Sn4S7Se [P3m1], +2.4% biaxial strain in the (0001) plane, other dimensions held | DFT (LDA) | calculated smallest direct gap: 0.859 eV